Relaxed structures from a DFT study of interstitial H near the interface of HfO2 on Ga-terminated GaAs(001)

They can include metastable forms and reference structures, such as a clean host or a free molecule. Learned potentials proposed many of the starting structures, and made any amorphous part.

A periodic cell (As40Ga48H3Hf38O87, net moment 1 μB), relaxed in r2SCAN:
216
Lattice="11.3358 0 0 0 11.3358 0 0.2078 -0.655 27.7449" pbc="T T T"
Ga 8.35 0.415 0.203
Ga 5.546 8.343 0.235
Ga 3.383 10.885 0.181
Ga 5.938 2.748 0.398
Ga 11.082 3.075 0.362
Ga 2.53 5.561 0.453
Ga 0.416 8.183 0.576
Ga 8.699 5.607 0.757
As 7.315 9.787 1.435
As 4.352 1.369 1.565
As 9.96 1.401 1.749
As 4.227 6.904 1.75
As 1.697 9.843 1.767
As 1.361 4.074 1.895
As 7.173 4.18 1.934
As 10.139 7.047 2.011
Ga 5.966 -0.012 2.821
Ga 0.135 11.257 3.089
Ga 2.943 2.67 3.155
Ga 5.704 5.612 3.228
Ga 2.824 8.264 3.247
Ga 8.61 8.543 3.17
Ga 8.597 2.737 3.288
Ga 0.067 5.513 3.392
H 4.964 10.388 3.755
As 1.505 1.293 4.592
As 7.162 1.272 4.574
As 4.313 4.135 4.602
As 7.162 7.056 4.579
As 10.055 9.887 4.594
As 9.958 4.123 4.737
As 1.476 6.915 4.739
As 4.033 9.498 4.943
Ga 8.594 -0.091 6.021
Ga 5.746 2.702 5.994
Ga 2.814 -0.122 6.123
Ga 0.088 2.69 6.061
Ga 2.936 5.524 6.1
Ga 8.519 5.59 6.056
Ga 5.762 8.325 6.133
Ga 0.06 8.412 6.061
As 4.333 1.296 7.424
As 7.169 9.825 7.44
As 9.995 1.296 7.49
As 1.501 4.1 7.465
As 7.131 4.127 7.478
As 4.344 6.921 7.545
As 9.96 6.991 7.452
As 1.429 9.799 7.557
Ga 11.392 5.537 8.822
Ga 5.746 -0.103 8.857
Ga 2.949 2.71 8.859
Ga 8.584 2.72 8.901
Ga 2.905 8.372 8.927
Ga 8.542 8.396 8.866
Ga 11.351 -0.124 8.969
Ga 5.736 5.517 8.964
As 1.546 1.314 10.272
As 7.152 1.284 10.309
As 4.309 4.098 10.347
As 10.005 4.169 10.3
As 1.47 6.885 10.271
As 7.154 7.006 10.323
As 4.357 9.825 10.298
As 9.885 9.791 10.33
Ga 0.189 2.782 11.649
Ga 11.325 8.295 11.597
Ga 2.955 -0.078 11.714
Ga 5.754 2.699 11.731
Ga 8.589 5.606 11.714
Ga 8.447 -0.184 11.815
Ga 2.87 5.499 11.766
Ga 5.755 8.441 11.766
As 10.076 1.331 12.907
As 1.488 9.686 12.861
As 7.158 4.21 13.122
As 4.314 6.988 13.071
As 4.367 1.34 13.209
As 9.942 6.995 13.185
As 1.499 4.089 13.278
As 7.035 9.781 13.379
Ga 11.169 10.878 14.075
Ga 8.588 2.629 14.245
Ga 2.76 8.293 14.4
Ga 5.566 5.481 14.491
Ga 0.256 5.816 14.501
Ga 5.987 0.294 14.739
Ga 3.255 2.973 14.662
Ga 8.693 8.493 14.712
O 7.557 1.277 14.916
O 9.817 9.946 14.955
O 1.614 6.974 15.069
O 4.282 4.382 15.323
H 3.305 9.275 15.47
O 0.596 -0.153 15.736
O 9.05 2.969 16.032
O 3.136 1.999 16.183
O 5.931 6.085 16.201
O 11.11 5.42 16.271
O 8.204 7.799 16.388
O 5.847 0.779 16.547
O 10.866 8.088 16.501
O 5.456 9.093 16.819
Hf 1.688 0.888 17.043
Hf 7.849 1.454 17.014
Hf 10.495 10.168 16.957
O 0.77 2.735 17.145
Hf 1.363 6.973 17.133
O 3.432 7.239 17.148
O 8.779 -0.203 17.204
O 3.368 -0.238 17.288
Hf 10.412 3.802 17.285
Hf 4.223 5.247 17.272
Hf 6.4 7.581 17.499
O 2.192 5.116 17.62
O 1.635 8.97 17.754
Hf 9.701 7.33 17.922
Hf 3.728 9.227 17.853
Hf 4.582 1.418 18.012
O 11.392 0.261 18.192
O 4.08 3.482 18.29
O 9.247 5.305 18.297
O 9.209 2.32 18.546
O 6.596 2.058 18.601
O 5.325 6.098 18.72
O 10.293 9.154 18.757
Hf 1.973 3.544 18.864
O 0.188 6.918 18.878
O 7.894 7.83 18.924
O 2.477 1.533 18.978
O 11.269 3.874 19.19
O 5.015 8.513 19.347
O 4.943 0.125 19.453
Hf 0.877 8.972 19.663
Hf 10.6 1.134 19.84
O 2.545 7.342 20.036
O 2.735 10.07 20.003
Hf 9.631 4.723 20.186
Hf 7.666 2.138 20.299
O 8.83 0.459 20.417
O 2.291 4.602 20.57
Hf 4.52 6.777 20.552
O 0.226 10.744 20.655
O 7.724 4.135 20.833
Hf 4.885 10.02 20.813
Hf 7.933 8.071 20.869
O 0.814 1.887 21.037
Hf 2.339 0.451 21.101
O 9.736 2.759 21.071
O 9.278 6.558 21.086
O 5.047 4.776 21.293
O 6.779 9.711 21.322
O 6.446 6.83 21.353
O 11.164 5.102 21.531
Hf 1.459 6.399 21.482
O 0.461 8.186 21.515
O 9.263 9.415 21.632
O 3.518 2.187 21.695
O 6.762 1.191 21.826
O 4.379 8.363 21.968
O 4.135 -0.088 22.203
Hf 3.415 4.074 22.22
Hf 8.093 -0.353 22.278
Hf 11.278 3.138 22.434
Hf 6.692 4.978 22.425
O 3.239 6.229 22.42
Hf 11.092 9.881 22.618
O 1.629 10.784 22.73
O 9.928 0.221 23.137
Hf 10.055 6.335 23.078
O 1.652 3.912 23.207
O 7.995 6.29 23.323
Hf 4.725 1.474 23.386
O 9.928 4.264 23.533
O 0.703 6.439 23.519
O 6.38 3.094 23.552
O 10.133 8.34 23.728
Hf 4.17 7.662 23.855
O 0.372 1.994 24.008
O 5.575 5.672 24.042
O 7.7 10.301 24.1
O 3.925 3.438 24.187
O 3.007 1.134 24.515
O 6.067 8.028 24.547
O 2.302 8.322 24.514
O 4.371 9.783 24.453
Hf 2.437 10.41 24.676
O 5.921 0.738 24.83
O 0.186 10.25 24.759
Hf 10.581 0.738 25.122
Hf 1.942 2.948 25.072
O 3.351 6.159 25.233
O 9.164 2.187 25.281
Hf 7.155 2.389 25.299
O 9.65 6.309 25.279
Hf 7.417 6.558 25.279
Hf 6.197 9.877 25.294
Hf 1.405 6.602 25.41
O 7.786 4.427 25.497
Hf 9.878 4.276 25.559
O 0.633 4.596 25.572
Hf 9.918 8.824 25.621
Hf 4.762 4.732 25.679
O 8.007 8.377 26.105
O 9.606 -0.622 26.443
O 0.533 1.822 26.445
O 5.76 3.114 26.607
O 11.438 7.946 26.556
O 2.466 10.614 26.604
O 3.112 3.898 26.654
O 5.871 6.268 26.688
O 7.341 0.977 27.192
O 5.108 9.289 27.172
H 8.245 5.935 27.478
O 1.776 6.317 27.519
O 10.044 3.751 27.569

A periodic cell (As40Ga48H3Hf38O87, charge +1), relaxed in HSE06:
216
Lattice="11.3358 0 0 0 11.3358 0 0.2078 -0.655 27.7449" pbc="T T T"
Ga 8.344 0.383 0.203
Ga 5.471 8.24 0.183
Ga 3.358 10.82 0.209
Ga 5.936 2.696 0.432
Ga 11.061 3.049 0.355
Ga 2.519 5.527 0.436
Ga 0.419 8.148 0.562
Ga 8.696 5.578 0.756
As 7.382 9.553 1.297
As 4.292 1.334 1.636
As 9.931 1.381 1.759
As 4.197 6.879 1.762
As 1.654 9.835 1.761
As 1.332 4.074 1.894
As 7.15 4.171 1.938
As 10.16 7.01 2.006
H 6.377 10.264 2.234
Ga 0.117 11.261 3.096
Ga 2.882 2.704 3.181
Ga 5.688 5.609 3.236
Ga 2.884 8.349 3.233
Ga 8.638 8.462 3.191
Ga 8.593 2.761 3.279
Ga 5.482 0.2 3.429
Ga 0.119 5.549 3.414
As 1.479 1.299 4.603
As 4.298 4.148 4.617
As 7.154 7.046 4.583
As 4.295 9.797 4.641
As 10.03 9.894 4.587
As 7.191 1.348 4.688
As 9.972 4.149 4.731
As 1.536 6.997 4.744
Ga 2.865 -0.109 6.071
Ga 8.613 -0.098 6.08
Ga 0.088 2.716 6.069
Ga 5.736 2.784 6.077
Ga 2.945 5.563 6.11
Ga 8.532 5.611 6.063
Ga 0.064 8.444 6.058
Ga 5.77 8.428 6.058
As 4.327 1.32 7.43
As 9.976 7.017 7.445
As 10.01 1.328 7.499
As 1.506 4.133 7.46
As 7.152 4.187 7.51
As 4.359 7.011 7.489
As 1.469 9.827 7.516
As 7.168 9.841 7.459
Ga 0.066 5.566 8.825
Ga 5.745 -0.072 8.868
Ga 2.952 2.746 8.861
Ga 8.594 2.748 8.92
Ga 5.749 5.612 8.947
Ga 2.915 8.405 8.921
Ga 8.563 8.416 8.87
Ga 11.399 -0.084 8.952
As 1.563 1.35 10.278
As 7.157 1.314 10.304
As 4.323 4.161 10.309
As 10.018 4.199 10.303
As 1.483 6.918 10.26
As 7.176 7.045 10.334
As 9.918 9.83 10.304
As 4.356 9.854 10.298
Ga 11.341 8.328 11.59
Ga 2.961 -0.051 11.724
Ga 0.2 2.814 11.658
Ga 5.764 2.756 11.707
Ga 8.605 5.629 11.726
Ga 8.464 -0.156 11.799
Ga 2.876 5.527 11.757
Ga 5.761 8.474 11.762
As 10.082 1.357 12.9
As 1.498 9.709 12.871
As 7.174 4.229 13.125
As 4.331 7.003 13.053
As 4.376 1.393 13.178
As 9.96 7.031 13.18
As 1.505 4.129 13.277
As 7.045 9.812 13.357
Ga 11.152 10.888 14.071
Ga 8.598 2.643 14.263
Ga 2.786 8.302 14.398
Ga 5.577 5.5 14.488
Ga 0.265 5.859 14.526
Ga 6.002 0.343 14.689
Ga 3.26 3.005 14.658
Ga 8.686 8.511 14.708
O 7.59 1.272 14.915
O 9.799 9.965 14.954
O 1.652 6.981 15.085
O 4.292 4.405 15.31
H 3.367 9.287 15.443
O 0.549 -0.117 15.733
O 9.037 2.978 16.055
O 3.115 2.035 16.174
O 5.947 6.094 16.194
O 11.078 5.454 16.278
O 8.224 7.803 16.378
O 5.82 0.849 16.482
O 10.919 8.131 16.494
O 5.502 9.118 16.841
Hf 1.653 0.921 17.021
Hf 7.822 1.459 17.023
Hf 10.47 10.192 16.954
O 0.771 2.775 17.135
Hf 1.435 7.025 17.148
O 3.32 -0.211 17.17
O 8.754 -0.185 17.215
O 3.496 7.268 17.183
Hf 10.404 3.828 17.287
Hf 4.237 5.257 17.265
Hf 6.402 7.574 17.509
O 2.209 5.145 17.626
O 1.711 8.989 17.795
Hf 9.74 7.323 17.878
Hf 3.806 9.336 17.885
Hf 4.545 1.381 17.959
O 11.371 0.288 18.189
O 4.072 3.473 18.268
O 9.267 5.309 18.311
O 6.542 1.957 18.645
O 9.154 2.337 18.58
O 5.357 6.053 18.721
O 10.302 9.155 18.737
Hf 1.988 3.548 18.838
O 0.218 6.946 18.863
O 7.928 7.791 18.904
O 2.481 1.526 18.956
O 4.905 -0.182 19.182
O 11.261 3.844 19.194
O 5.039 8.44 19.363
Hf 0.878 8.957 19.66
Hf 10.588 1.135 19.849
O 2.551 7.31 20.062
O 2.718 10.054 20.052
Hf 9.622 4.695 20.192
Hf 7.652 2.115 20.303
O 8.828 0.452 20.445
Hf 4.525 6.742 20.535
O 2.278 4.574 20.579
O 0.22 10.735 20.669
O 7.715 4.104 20.838
Hf 7.933 8.043 20.843
Hf 4.876 9.968 20.8
Hf 2.296 0.411 21.142
O 0.798 1.86 21.053
O 9.735 2.744 21.089
O 9.259 6.521 21.111
O 5.039 4.747 21.303
O 6.78 9.684 21.292
O 6.458 6.793 21.351
O 11.155 5.085 21.54
Hf 1.458 6.383 21.487
O 0.46 8.169 21.517
O 9.252 9.386 21.63
O 3.501 2.162 21.71
O 6.731 1.15 21.82
O 4.401 8.324 21.968
O 4.142 -0.095 22.143
Hf 3.401 4.052 22.217
Hf 8.073 -0.392 22.27
Hf 11.279 3.13 22.434
Hf 6.689 4.971 22.414
O 3.231 6.201 22.433
Hf 11.075 9.841 22.617
O 1.62 10.732 22.758
Hf 10.043 6.302 23.087
O 9.896 0.16 23.175
O 1.651 3.878 23.228
Hf 4.724 1.446 23.369
O 7.986 6.259 23.35
O 9.915 4.233 23.537
O 0.692 6.423 23.526
O 6.371 3.058 23.577
O 10.116 8.308 23.729
Hf 4.172 7.62 23.855
O 0.337 1.976 24.02
O 5.576 5.636 24.042
O 7.639 10.242 24.082
O 3.916 3.387 24.184
O 4.365 9.765 24.43
O 2.992 1.092 24.493
O 6.031 7.983 24.635
O 2.325 8.281 24.551
Hf 2.427 10.372 24.693
O 5.907 0.714 24.84
O 11.515 10.211 24.779
Hf 10.566 0.697 25.122
Hf 1.933 2.897 25.069
O 3.357 6.103 25.228
O 9.144 2.139 25.312
Hf 7.138 2.355 25.308
O 9.646 6.261 25.287
Hf 7.417 6.511 25.293
Hf 6.163 9.865 25.294
Hf 1.413 6.55 25.405
O 7.781 4.386 25.529
Hf 9.876 4.23 25.554
O 0.627 4.554 25.585
Hf 9.925 8.778 25.621
Hf 4.757 4.666 25.656
O 8.034 8.318 26.143
O 0.52 1.784 26.456
O 9.593 10.664 26.459
O 5.746 3.047 26.64
O 11.439 7.897 26.553
O 2.503 10.626 26.616
O 3.111 3.855 26.656
O 5.861 6.181 26.691
O 7.293 0.892 27.234
O 5.086 9.243 27.221
H 8.238 5.941 27.51
O 1.794 6.3 27.517
O 10.03 3.725 27.576

A periodic cell (As40Ga48H3Hf38O87, charge +1), relaxed in HSE06:
216
Lattice="11.3358 0 0 0 11.3358 0 0.2078 -0.655 27.7449" pbc="T T T"
Ga 8.279 0.363 0.228
Ga 5.569 8.362 0.156
Ga 3.38 10.899 0.17
Ga 5.909 2.711 0.418
Ga 11.002 2.935 0.407
Ga 0.461 8.205 0.57
Ga 8.691 5.571 0.826
As 7.19 9.816 1.52
As 4.355 1.305 1.633
As 1.659 9.912 1.749
As 9.874 1.334 1.788
As 1.296 4.115 1.818
As 7.139 4.15 1.957
As 10.142 7.089 1.981
As 4.508 7.278 2.081
H 5.446 8.175 2.86
Ga 0.106 -0.054 3.114
Ga 2.931 2.716 3.081
Ga 5.786 11.2 3.086
Ga 8.59 8.555 3.168
Ga 8.575 2.733 3.32
Ga 5.764 5.557 3.344
Ga 0.08 5.583 3.363
Ga 2.805 8.507 3.358
As 7.137 1.276 4.623
As 1.496 1.366 4.558
As 4.276 4.133 4.615
As 7.218 7.054 4.632
As 4.332 9.911 4.644
As 10.037 9.901 4.604
As 9.976 4.168 4.716
As 1.507 6.993 4.734
Ga 2.908 -0.025 6.048
Ga 5.745 2.739 6.029
Ga 5.751 8.452 6.032
Ga 8.603 -0.064 6.056
Ga 0.1 2.745 6.051
Ga 2.942 5.579 6.102
Ga 8.577 5.623 6.097
Ga 0.065 8.451 6.07
As 7.171 9.851 7.445
As 10.018 1.346 7.48
As 4.338 1.358 7.46
As 1.509 4.151 7.463
As 7.151 4.175 7.478
As 4.363 7.023 7.477
As 9.999 7.033 7.482
As 1.497 9.867 7.477
Ga 0.082 5.577 8.844
Ga 0.074 -0.073 8.925
Ga 5.755 -0.068 8.862
Ga 2.957 2.776 8.874
Ga 8.598 2.759 8.902
Ga 5.757 5.61 8.92
Ga 2.917 8.428 8.898
Ga 8.558 8.435 8.872
As 7.167 1.323 10.3
As 1.564 1.359 10.274
As 4.333 4.184 10.318
As 10.02 4.203 10.305
As 1.499 6.939 10.266
As 7.174 7.047 10.327
As 9.93 9.845 10.297
As 4.359 9.861 10.295
Ga 11.346 8.341 11.589
Ga 2.961 -0.046 11.717
Ga 0.201 2.817 11.656
Ga 5.773 2.764 11.7
Ga 8.606 5.635 11.721
Ga 8.475 -0.145 11.789
Ga 2.886 5.547 11.764
Ga 5.76 8.475 11.755
As 10.088 1.361 12.911
As 1.501 9.717 12.883
As 7.183 4.233 13.131
As 4.338 7.014 13.073
As 4.38 1.398 13.171
As 9.963 7.036 13.182
As 1.508 4.135 13.278
As 7.054 9.813 13.347
Ga 11.142 10.883 14.079
Ga 8.606 2.647 14.273
Ga 2.778 8.301 14.408
Ga 5.58 5.494 14.491
Ga 0.262 5.858 14.529
Ga 6.01 0.342 14.667
Ga 3.259 2.998 14.655
Ga 8.679 8.507 14.709
O 7.593 1.277 14.923
O 9.792 9.96 14.971
O 1.648 6.976 15.101
O 4.293 4.396 15.315
H 3.337 9.275 15.479
O 0.53 -0.121 15.749
O 9.039 2.969 16.08
O 3.106 2.034 16.181
O 5.952 6.075 16.204
O 11.072 5.454 16.292
O 8.228 7.798 16.39
O 5.813 0.845 16.469
O 10.923 8.129 16.514
O 5.51 9.096 16.817
Hf 1.635 0.92 17.023
Hf 7.806 1.453 17.023
Hf 10.454 10.191 16.966
O 0.77 2.779 17.146
O 3.298 -0.218 17.152
O 8.736 -0.187 17.232
Hf 1.436 7.016 17.16
O 3.5 7.247 17.183
Hf 10.401 3.833 17.298
Hf 4.232 5.24 17.263
Hf 6.404 7.558 17.51
O 2.203 5.136 17.649
O 1.716 8.974 17.81
Hf 4.529 1.366 17.934
Hf 9.743 7.315 17.888
Hf 3.814 9.33 17.851
O 11.348 0.303 18.201
O 4.061 3.455 18.275
O 9.279 5.302 18.337
O 6.518 1.941 18.647
O 9.122 2.341 18.627
O 5.361 6.017 18.724
Hf 1.987 3.532 18.85
O 10.299 9.15 18.75
O 0.218 6.939 18.89
O 7.928 7.767 18.919
O 2.473 1.504 18.964
O 4.902 -0.231 19.126
O 11.25 3.803 19.216
O 5.042 8.408 19.335
Hf 0.876 8.956 19.668
Hf 10.595 1.145 19.877
O 2.558 7.278 20.06
O 2.716 10.042 20.055
Hf 9.635 4.676 20.218
Hf 7.642 2.111 20.283
O 8.82 0.463 20.471
Hf 4.533 6.713 20.518
O 2.248 4.553 20.6
O 0.212 10.738 20.672
O 7.713 4.092 20.826
Hf 4.881 9.943 20.761
Hf 7.935 8.015 20.856
Hf 2.315 0.411 21.129
O 0.811 1.865 21.075
O 9.276 6.507 21.144
O 9.737 2.744 21.156
O 5.029 4.717 21.321
O 6.782 9.662 21.286
O 6.457 6.77 21.365
Hf 1.452 6.379 21.478
O 0.478 8.17 21.537
O 11.156 5.056 21.587
O 9.253 9.372 21.642
O 3.524 2.161 21.681
O 6.663 1.114 21.799
O 4.398 8.305 21.935
O 4.166 -0.106 22.094
Hf 3.383 4.041 22.23
Hf 8.082 -0.416 22.269
Hf 6.689 4.923 22.423
O 3.221 6.184 22.431
Hf 11.283 3.099 22.491
Hf 11.076 9.848 22.635
O 1.627 10.733 22.744
Hf 10.045 6.287 23.128
O 9.887 0.162 23.173
Hf 4.915 1.461 23.212
O 1.669 3.833 23.328
O 7.998 6.17 23.364
O 6.505 3.032 23.519
O 0.7 6.383 23.566
O 10.043 4.237 23.685
O 10.126 8.291 23.743
Hf 4.188 7.611 23.815
O 0.395 1.859 24.003
O 4.03 3.339 24.127
O 5.592 5.587 24.084
O 7.701 10.2 24.083
O 3.096 1.04 24.422
O 4.38 9.728 24.388
O 6.056 7.963 24.538
O 2.324 8.311 24.468
Hf 2.458 10.375 24.645
O 5.958 0.703 24.769
O 11.507 10.207 24.77
Hf 2.069 2.655 24.977
Hf 10.552 0.679 25.155
O 3.336 6.125 25.215
O 9.166 2.165 25.327
Hf 7.157 2.346 25.34
O 9.591 6.318 25.327
Hf 7.374 6.495 25.296
Hf 6.183 9.832 25.259
Hf 1.422 6.72 25.388
O 7.778 4.379 25.566
Hf 9.851 8.764 25.633
Hf 9.826 4.28 25.677
Hf 4.7 4.687 25.687
O 0.619 4.722 25.945
O 7.934 8.332 26.148
O 0.508 1.768 26.461
O 3.034 3.717 26.507
O 9.554 10.65 26.47
O 5.717 3.07 26.62
O 11.424 7.95 26.558
O 2.502 10.638 26.566
O 5.822 6.221 26.712
O 5.092 9.294 27.13
O 7.316 0.964 27.199
Ga 1.766 4.624 27.508
H 8.263 5.865 27.486
O 1.954 6.447 27.532
O 9.998 3.667 27.645

A periodic cell (As40Ga48H3Hf38O87, net moment 1 μB), relaxed in HSE06:
216
Lattice="11.3358 0 0 0 11.3358 0 0.2078 -0.655 27.7449" pbc="T T T"
Ga 8.337 0.352 0.206
Ga 5.558 8.274 0.217
Ga 3.399 10.846 0.231
Ga 5.926 2.685 0.45
Ga 11.061 3.042 0.37
Ga 2.526 5.548 0.465
Ga 0.412 8.154 0.578
Ga 8.708 5.573 0.774
As 7.607 9.433 1.161
As 4.303 1.336 1.669
As 9.922 1.374 1.765
As 4.22 6.907 1.765
As 1.667 9.836 1.766
As 1.34 4.07 1.903
As 7.152 4.169 1.948
As 10.176 6.994 2.027
H 6.511 10.374 2.292
Ga 0.12 11.258 3.095
Ga 2.897 2.69 3.175
Ga 5.69 5.613 3.241
Ga 8.647 8.467 3.182
Ga 5.616 0.029 3.287
Ga 8.574 2.738 3.303
Ga 2.899 8.361 3.259
Ga 0.122 5.528 3.423
As 1.477 1.303 4.606
As 4.296 4.149 4.619
As 7.15 7.06 4.588
As 10.026 9.902 4.593
As 7.143 1.339 4.686
As 9.962 4.142 4.738
As 1.532 6.993 4.745
As 4.281 9.829 4.659
Ga 5.742 8.444 6.045
Ga 2.858 -0.113 6.071
Ga 8.592 -0.071 6.06
Ga 0.083 2.714 6.069
Ga 5.739 2.78 6.068
Ga 2.945 5.565 6.108
Ga 8.522 5.615 6.061
Ga 0.061 8.448 6.056
As 4.321 1.325 7.43
As 9.971 7.019 7.444
As 7.163 9.845 7.45
As 10.003 1.327 7.503
As 1.502 4.135 7.461
As 7.141 4.192 7.516
As 4.356 7.013 7.494
As 1.457 9.833 7.527
Ga 11.398 5.568 8.819
Ga 5.742 -0.069 8.856
Ga 2.95 2.747 8.858
Ga 8.588 2.754 8.913
Ga 5.746 5.618 8.947
Ga 2.908 8.409 8.917
Ga 8.555 8.423 8.861
Ga 11.387 -0.084 8.955
As 7.153 1.316 10.303
As 1.558 1.353 10.279
As 4.318 4.164 10.311
As 10.015 4.202 10.304
As 1.478 6.919 10.263
As 7.172 7.053 10.336
As 9.909 9.83 10.31
As 4.354 9.858 10.296
Ga 11.335 8.329 11.59
Ga 2.958 -0.048 11.718
Ga 0.198 2.817 11.655
Ga 5.761 2.759 11.702
Ga 8.602 5.634 11.722
Ga 8.458 -0.153 11.796
Ga 2.873 5.529 11.755
Ga 5.757 8.479 11.76
As 10.079 1.359 12.898
As 1.495 9.711 12.87
As 7.171 4.235 13.123
As 4.328 7.007 13.054
As 4.373 1.395 13.176
As 9.957 7.032 13.186
As 1.503 4.131 13.28
As 7.043 9.813 13.361
Ga 11.15 10.891 14.07
Ga 8.598 2.65 14.257
Ga 2.782 8.305 14.397
Ga 5.577 5.506 14.489
Ga 0.264 5.861 14.527
Ga 6.001 0.345 14.683
Ga 3.262 3.008 14.655
Ga 8.683 8.512 14.712
O 7.587 1.282 14.911
O 9.803 9.963 14.956
O 1.65 6.984 15.09
O 4.292 4.409 15.311
H 3.361 9.287 15.447
O 0.55 -0.114 15.732
O 9.039 2.985 16.049
O 3.12 2.039 16.173
O 5.948 6.096 16.198
O 11.082 5.455 16.281
O 8.224 7.808 16.386
O 5.822 0.847 16.478
O 10.918 8.131 16.499
O 5.503 9.117 16.841
Hf 1.655 0.927 17.019
Hf 7.825 1.462 17.015
Hf 10.475 10.192 16.955
O 0.773 2.777 17.133
O 3.319 -0.21 17.164
O 8.758 -0.182 17.207
Hf 1.434 7.025 17.152
O 3.497 7.268 17.185
Hf 10.406 3.828 17.288
Hf 4.237 5.257 17.266
Hf 6.399 7.575 17.518
O 2.21 5.146 17.632
O 1.712 8.989 17.798
Hf 9.739 7.328 17.887
Hf 3.807 9.339 17.886
Hf 4.547 1.38 17.954
O 11.377 0.288 18.187
O 4.076 3.473 18.268
O 9.27 5.311 18.312
O 6.546 1.96 18.633
O 9.163 2.343 18.567
O 5.356 6.049 18.723
O 10.306 9.159 18.74
Hf 1.993 3.55 18.848
O 0.216 6.946 18.865
O 7.926 7.79 18.914
O 2.484 1.529 18.951
O 4.905 -0.188 19.169
O 11.265 3.843 19.195
O 5.036 8.437 19.361
Hf 0.883 8.958 19.667
Hf 10.601 1.14 19.847
O 2.544 7.308 20.063
O 2.721 10.058 20.055
Hf 9.625 4.696 20.194
Hf 7.663 2.116 20.29
O 8.842 0.451 20.42
Hf 4.52 6.739 20.539
O 2.283 4.572 20.586
O 0.227 10.739 20.671
O 7.718 4.103 20.835
Hf 4.876 9.971 20.799
Hf 7.928 8.032 20.856
O 0.803 1.865 21.057
O 9.738 2.743 21.087
O 9.271 6.523 21.105
Hf 2.294 0.408 21.161
O 5.033 4.737 21.306
O 6.783 9.684 21.274
O 6.448 6.782 21.352
O 11.156 5.081 21.541
Hf 1.453 6.379 21.492
O 0.463 8.17 21.52
O 9.255 9.377 21.629
O 3.485 2.16 21.733
O 6.749 1.152 21.789
O 4.388 8.329 21.956
O 4.153 -0.09 22.144
Hf 8.08 -0.386 22.248
Hf 3.4 4.048 22.24
Hf 11.277 3.129 22.445
Hf 6.68 4.945 22.421
O 3.231 6.202 22.431
Hf 11.075 9.841 22.627
O 1.623 10.728 22.766
Hf 10.042 6.303 23.094
O 9.9 0.161 23.166
O 1.644 3.887 23.236
O 7.981 6.25 23.323
Hf 4.705 1.441 23.408
O 9.919 4.237 23.545
O 0.689 6.422 23.529
O 6.354 3.022 23.577
O 10.118 8.312 23.736
Hf 4.137 7.632 23.85
O 0.342 1.974 24.021
O 7.605 10.282 24.046
O 5.584 5.604 24.052
O 3.905 3.389 24.207
O 4.345 9.756 24.439
O 2.978 1.093 24.514
O 6.007 7.972 24.573
O 2.296 8.285 24.552
Hf 2.416 10.371 24.724
O 11.51 10.213 24.784
O 5.883 0.706 24.871
Hf 10.559 0.704 25.126
Hf 1.92 2.91 25.089
O 3.351 6.112 25.221
O 9.139 2.146 25.302
Hf 7.126 2.338 25.329
O 9.621 6.272 25.279
Hf 7.389 6.513 25.261
Hf 6.171 9.834 25.286
Hf 1.405 6.548 25.421
O 7.763 4.38 25.506
Hf 9.846 4.239 25.569
O 0.612 4.559 25.589
Hf 9.915 8.781 25.631
Hf 4.753 4.679 25.689
O 7.979 8.361 26.027
O 9.577 10.676 26.43
O 0.518 1.782 26.459
O 11.427 7.889 26.558
O 2.513 10.604 26.638
O 5.742 3.055 26.652
O 3.1 3.875 26.669
O 5.863 6.202 26.686
O 7.312 0.912 27.242
O 5.121 9.254 27.222
H 8.272 5.901 27.476
O 1.79 6.306 27.523
O 10.029 3.711 27.574
